Calculated properties

Crystal & System & Theory & Remark & Result \\
\hline
a-InGaZnO4 (cooling rate 3 K/ps) & O atom (bonded to 1 In, 1 Ga and 1 Zn; 3.49 Å from the defect) at an O vacancy holding one H (charge -1; as H on metal; the missing O was bonded to 1 Ga and 2 Zn; nearest metals Ga at 1.8 Å, Zn at 2.0 Å, Zn at 2.7 Å, Ga at 3.0 Å and Ga at 3.3 Å) & r2SCAN meta-GGA & such values missed their lab check; a learned potential made the glass; metals trap two of the electrons, and in HSE06 such forms are almost never as stable as charge +1; includes a lasting rearrangement of the glass & quadrupole coupling C_Q of ¹⁷O 4.34 MHz; field-gradient asymmetry η 0.75 \\
amorphous In-Zn oxide (In:Zn = 1:5) & O atom (bonded to 1 In and 3 Zn; 3.12 Å from the defect) at an O vacancy holding one H (charge +1; as H on metal; the missing O was bonded to 4 Zn; nearest metals Zn at 1.8 Å, Zn at 1.8 Å, Zn at 2.4 Å, Zn at 2.9 Å and Zn at 3.1 Å) & r2SCAN meta-GGA & such values missed their lab check; a learned potential made the glass & quadrupole coupling C_Q of ¹⁷O 1.26 MHz; field-gradient asymmetry η 0.87 \\
amorphous InGaZnO_x (In/Ga/Zn molar ratio 1/4/1) & O atom (bonded to 2 Ga and 1 Zn at 1.80 to 1.99 Å), quenched sample no. 1, free of defects & r2SCAN meta-GGA & such values missed their lab check; a learned potential made the glass & quadrupole coupling C_Q of ¹⁷O 4.78 MHz; field-gradient asymmetry η 0.67 \\
amorphous InGaZnO_x (In/Ga/Zn molar ratio 1/3/2) & O atom (bonded to 2 Ga and 1 Zn; 3.20 Å from the defect) at interstitial H (charge -1; as H on metal; nearest metals Zn at 1.6 Å, Ga at 1.8 Å, Zn at 2.8 Å, Zn at 2.9 Å and Ga at 2.9 Å) & r2SCAN meta-GGA & such values missed their lab check; a learned potential made the glass; usually not the lowest form at this charge & quadrupole coupling C_Q of ¹⁷O 5.40 MHz; field-gradient asymmetry η 0.52 \\
amorphous InGaZnO_x (In/Ga/Zn molar ratio 1/2/1) & O atom (bonded to 3 In and 1 Zn; 2.86 Å from the defect) at interstitial H (charge -1; as H on metal; nearest metals Zn at 1.6 Å, In at 1.9 Å, Ga at 2.8 Å, In at 2.9 Å and In at 2.9 Å) & HSE06 on r2SCAN geometries & such values missed their lab check; a learned potential made the glass; usually not the lowest form at this charge & quadrupole coupling C_Q of ¹⁷O -3.13 MHz \\
amorphous In-Ga-Zn oxide (In:Ga:Zn = 2:1:1) & O atom (bonded to 2 In, 1 Ga and 1 Zn; 3.19 Å from the defect) at an O vacancy holding one H (charge +1; as H on metal; the missing O was bonded to 1 In, 1 Ga and 2 Zn; nearest metals In at 1.9 Å, Zn at 2.0 Å, Zn at 2.1 Å, Ga at 2.2 Å and Ga at 3.6 Å) & HSE06 on r2SCAN geometries & such values missed their lab check; a learned potential made the glass; the sign means little, as η is near 1 & quadrupole coupling C_Q of ¹⁷O 1.29 MHz \\
amorphous InGaZnO_x (In/Ga/Zn molar ratio 5/1/6) & O atom (bonded to 2 In and 2 Zn at 2.07 to 2.19 Å), quenched sample no. 2, free of defects & r2SCAN meta-GGA & such values missed their lab check; a learned potential made the glass & quadrupole coupling C_Q of ¹⁷O -3.54 MHz; field-gradient asymmetry η 0.31 \\
amorphous In-Zn oxide (In:Zn = 1:2) & O atom (bonded to 2 In and 2 Zn at 2.00 to 2.33 Å), defect-free, quenched sample 1 & HSE06 on r2SCAN geometries & such values missed their lab check; a learned potential made the glass & quadrupole coupling C_Q of ¹⁷O 2.52 MHz \\
amorphous oxide of In and Ga in the atomic ratio 1:2 & O atom (bonded to 3 Ga; 2.40 Å from the defect) at an O vacancy holding two H (charge +2; as one H on metal and a hydroxyl; the missing O was bonded to 4 Ga; nearest metals Ga at 1.8 Å, Ga at 2.0 Å, Ga at 2.2 Å, Ga at 2.2 Å and Ga at 3.3 Å) & HSE06 on r2SCAN geometries & such values missed their lab check; a learned potential made the glass & quadrupole coupling C_Q of ¹⁷O 5.15 MHz \\
amorphous oxide of In and Zn in the atomic ratio 1:3 & O atom (bonded to 2 In and 2 Zn; 3.90 Å from the defect) at an O vacancy holding two H (charge 0; as two H on metals; the missing O was bonded to 1 In and 3 Zn; nearest metals Zn at 2.1 Å, Zn at 2.1 Å, Zn at 2.3 Å, In at 2.3 Å and Zn at 3.2 Å) & LAK on r2SCAN geometries & such values missed their lab check; a learned potential made the glass & quadrupole coupling C_Q of ¹⁷O -2.33 MHz \\
amorphous In-Ga oxide (In:Ga = 1:5) & O atom (bonded to 1 In and 2 Ga; 3.16 Å from the defect) at interstitial H (charge -1; as a hydroxyl; nearest metals Ga at 2.4 Å, Ga at 2.4 Å, In at 2.5 Å, In at 2.6 Å and Ga at 3.0 Å) & LAK on r2SCAN geometries & such values missed their lab check; a learned potential made the glass; metals trap two of the electrons, and in HSE06 such forms are almost never as stable as charge +1 & quadrupole coupling C_Q of ¹⁷O 2.97 MHz \\
amorphous InGaZnO_x (In/Ga/Zn molar ratio 3/1/2) & O atom (bonded to 2 In, 1 Ga and 1 Zn; 2.93 Å from the defect) at an O vacancy (charge +2; the missing O was bonded to 2 In and 1 Zn; nearest metals Zn at 2.0 Å, In at 2.3 Å, In at 2.6 Å, Ga at 3.2 Å and Zn at 3.3 Å) & LAK on r2SCAN geometries & such values missed their lab check; a learned potential made the glass; the sign means little, as η is near 1 & quadrupole coupling C_Q of ¹⁷O -2.35 MHz \\